DFT results

HSE06 run on interstitial H in amorphous In-Ga-Zn oxide (In:Ga:Zn = 1:1:2), 162-atom sample no. 1, Fermi level at the conduction band minimum, against ½H2 (remark: a learned potential made the glass; the activation energy is too high, to judge by measurements) finished: lowest formation energy plus long-range migration barrier (charge +1) = 0.31 eV
transition-state theory with Eckart tunneling on ωB97M-V//ωB97X-D3(BJ) run on gas-phase reaction MoF6 + Si(NH2)4 → Mo(NH2)F5 + SiF(NH2)3, second reactant: a molecular model of an amino group; surface modeled: silicon nitride (remark: not checked against measurements) finished: log10 of the reaction probability per collision (100 °C, high-pressure limit) = -8.4, log10 of the reaction probability per collision (200 °C, high-pressure limit) = -7.9, log10 of the reaction probability per collision (300 °C, high-pressure limit) = -7.6, log10 of the reaction probability per collision (400 °C, high-pressure limit) = -7.4
r2SCAN+rVV10//rev-vdW-DF2 run on C adlayer on the mixed Hf/N-terminated HfN(100) surface, A = 1.03 nm² (remark: not checked against measurements; the surface itself rearranges; the program warned about an electronic state) finished: mean formation energy per adsorbate (7.8 per nm², against CH4(g) and H2(g)) = 2.91 eV, mean formation energy per adsorbate (9.7 per nm², against CH4(g) and H2(g)) = 3.14 eV
LAK on r2SCAN geometries run on amorphous phase of In-Ga-Zn-O with 1:2:1 cation stoichiometry, O atom (bonded to 2 In and 1 Ga at 1.94 to 2.14 Å), quenched sample no. 3, free of defects (remark: such values missed their lab check; a learned potential made the glass) finished: quadrupole coupling C_Q of ¹⁷O = 2.85 MHz
scalar-relativistic r2SCAN run on pair of neutral C and Sn atoms in vacuum, b = 0 trajectory on the lowest electronic state found, as a function of relative translational energy (remark: not checked against measurements) finished: distance of closest approach (at 1 eV) = 1.534 Å, distance of closest approach (at 3 eV) = 1.459 Å, distance of closest approach (at 10 eV) = 1.307 Å, distance of closest approach (at 30 eV) = 1.104 Å, distance of closest approach (at 100 eV) = 0.848 Å, distance of closest approach (at 300 eV) = 0.634 Å
RPBE run on pseudomorphic V on Rh(100) (remark: the same calculation in r2SCAN+rVV10 missed its lab check on wetting; a layer relaxed to another structure in this method) finished: energy per atom to add monolayer 2 from the unstrained bulk metal = -0.12 eV, energy per atom to add monolayer 3 from the unstrained bulk metal = 0.23 eV
RPBE//rev-vdW-DF2 run on the reaction Zn(C2H5)2* → Zn(C2H5)* + C2H5* on Ru(0001) (remark: it probably has a faster way to split; no saddle was found on the path; a reactant or product has no intact minimum) finished: energy of the proposed path's top relative to the gas-phase reactant = 0.18 eV
ωB97M-V/C-PCM//B3LYP-D4 run on the aqueous oxidation of the Si-Si bond of SiH(SiH3)2-SiH3 (a cluster model of silicon) by peracetic acid, 3 further explicit waters, etchant at 1 mol/L, one-step oxidation (remark: this method missed its lab check) finished: Gibbs energy of the reactant complex relative to the separated reactants (25 °C) = 31.9 kJ/mol, Gibbs energy of the transition state relative to the separated reactants (2 Si-O bonds form, Si-Si breaks, O-O breaks and 2 H transfers, 25 °C) = 121.2 kJ/mol, Gibbs energy of the product complex relative to the separated reactants (25 °C) = -449.2 kJ/mol
r2SCAN+rVV10 + SOC run on adatom of S on the Se face of free-standing Janus 2H-MoSSe monolayer (remark: such values missed their lab check) finished: transition level above valence band (0/-1) = 1.97 eV, transition level below conduction band (0/-1) = -0.37 eV, transition level relative to the vacuum level (0/-1) = -3.85 eV
PBE0-D3(BJ)/SMD//B3LYP-D4 run on aqueous oxidation of the Si-Si bond of SiH-Si under the dimer of a nine-atom cage cut from Si(100) and capped with H (a cluster model of silicon) by HO2⁻, multistep oxidation in 1 M etchant with 3 extra explicit solvent waters (remark: this method missed its lab check) finished: Gibbs energy of the reactant complex relative to the separated reactants (25 °C) = 17.3 kJ/mol, Gibbs energy of the intermediate relative to the separated reactants (with the bond whole, 25 °C) = 11.2 kJ/mol, Gibbs energy of the second transition state relative to the separated reactants (Si-O forms, Si-Si breaks and O-O breaks, 25 °C) = 37.5 kJ/mol, Gibbs energy of the product complex relative to the separated reactants (25 °C) = -461.7 kJ/mol
RPBE//rev-vdW-DF2 run on the reaction SiF3CH3* → SiF2CH3* + F* on Si-terminated C54-TiSi2(111) (remark: the reactant is unbound in this method, so this means little) finished: activation barrier from the adsorbed reactant = 1.26 eV
HSE06 ΔSCF on r2SCAN+rVV10 geometries run on SiO2(101) (α-cristobalite, single SiOH: 4.9 nm⁻²), C atom (in C7H11HfO2; bonded to H, 2 C and Hf; one of 4 alike) of the adsorbed product of the step O-Hf(MeCp)2(OMe)* + H2O → O-Hf(MeCp)(OH)(OMe)* + MeCpH (earlier: Hf(MeCp)2Me(OMe) binds at O-H and loses Me as CH4), θ = 0.61 nm⁻² (remark: its lab check passed, but had no case like this; the product may have lower forms) finished: core-level C 1s binding energy (from the vacuum level of the adsorbate-free surface, calibrated to one measured line) = 290.51 eV
HSE06 run on GeAsSe [No. 52], Ru interstitial defect (remark: a lower state may be missing; a further charge may be stable; this method missed its lab check) finished: highest stable charge = 2 e
PBEsol ΔSCF on HSE06 geometries run on amorphous HfO2 on an amorphous Al2O3 substrate, Hf atom (bonded to 5 O at 2.02 to 2.34 Å and 1 Hf at 3.43 Å; 1.9 Å from the defect's centre; 2.2 Å into the amorphous HfO2 from the interface) at an O vacancy (charge 0; 3.1 Å into the amorphous HfO2 from the interface) in a stack (remark: atoms' shifts narrowly missed their lab check; one small model of the interface; the frozen core made Hf's shifts 21% too large in test molecules) finished: core-level Hf 4f binding-energy shift (relative to the mean line inside the amorphous HfO2 without the defect) = 0.07 eV, initial-state part of the Hf 4f shift (relative to the mean line inside the amorphous HfO2 without the defect) = 0.37 eV, final-state (screening) part of the Hf 4f shift (relative to the mean line inside the amorphous HfO2 without the defect) = -0.30 eV
rev-vdW-DF2 run on Rh(211): Rh(CH3C(O)CHC(CH2)O)(CO)2* -> Rh(CO)2* + CH3C(O)CHC(CH2)O* (remark: an earlier saddle may be higher) finished: Rh-O distance in the transition state (breaking bond) = 3.41 Å, magnitude of the transition state's imaginary frequency (rigid slab) = 43 cm-1, net Bader charge on the adsorbate in the transition state = -0.99 e, zero-point correction to the forward barrier = 0.00 eV
HSE06-D3(BJ)//r2SCAN+rVV10 with a CCSD(T) cluster correction run on NH2/NH-terminated β-Si3N4(0001) (6.0 and 6.0 nm⁻², respectively), etch step (*N)2(*NH)Si(NH2) + FNO(g) → (*N)2(*NH)SiF + NH2(NO)(g) (FNO replacing NH2), cell area 1.50 nm² (remark: r2SCAN+rVV10 missed its lab check on barriers; a lower path may exist) finished: activation barrier (from the adsorbed state) = 0.61 eV, transition-state energy (relative to the separated reactants) = 0.50 eV, reverse barrier (from the adsorbed products) = 2.59 eV